When monoclinic Cd<sub>4</sub>Bi<sub>3</sub>SbO<sub>14</sub> in C2/m is calculated with HSE06, the computed minimum direct energy gap is 0.956 eV.